Computed values

With r2SCAN, we obtain for orthorhombic Mg₂WO₅ (space group Cmcm) a theoretical electronic band gap of 2.85 eV.
With r2SCAN+rVV10, we obtain for the (001) surface of HgSn3SbAs (space group P21/m) a surface energy σ of 0.48 J/m2.